Simulation summary

- rhombohedral TiNb2Ru4Al [R-3m, No. 166]: optB88-vdW density of states within about 0.2 eV of the Fermi level 0.422 states/eV per atom
- monoclinic MoSe2 [C2/m, No. 12], lattice fixed to that of MoTe2: mBEEF density of states within about 0.2 eV of the Fermi level 0.389 states/eV per atom
- Hf2MnCo3 [R-3m], -0.5% biaxial strain in the (0001) plane: OFR2 density of states within about 0.2 eV of the Fermi level 1.117 states/eV per atom, spin polarisation near the Fermi level -4.01 %, largest spin moment on one atom 2.274 μB
- NbCu2 [I4/mmm]: SG4 density of states within about 0.2 eV of the Fermi level 0.702 states/eV per atom, mean Fermi velocity 5.706 10⁵ m/s, shear modulus (Hill average) 60.95 GPa, Young's modulus (Hill average) 163.6 GPa, elastic constant C11 241.3 GPa, elastic constant C12 131.6 GPa
- tetragonal MnFe2Pt [I-4m2, No. 119], lattice fixed to that of MoFe2Pt: DFT-LDA (remark: doubtful) density of states within about 0.2 eV of the Fermi level 1.185 states/eV per atom, mean Fermi velocity 2.353 10⁵ m/s, spin polarisation near the Fermi level -46.49 %, largest spin moment on one atom 2.624 μB, magnetocrystalline anisotropy (positive for an easy axis) -0.536 meV/atom, magnetocrystalline anisotropy per volume (positive for an easy axis) -6.889 MJ/m³
- tetragonal Sr2Pt4AgAs3 [P-4m2, No. 115], lattice fixed to that of Sr2Pt4AgSb3: N12 (remark: doubtful) density of states within about 0.2 eV of the Fermi level 0.553 states/eV per atom
- rhombohedral In2Ga2AsSb3 [R-3m, No. 166], -0.75% [0001] uniaxial strain: GGA-PBEsol (remark: doubtful) density of states within about 0.2 eV of the Fermi level 0.576 states/eV per atom
- rhombohedral LaCuSbS [R-3m, No. 166]: GGA-PBEsol density of states within about 0.2 eV of the Fermi level 0.412 states/eV per atom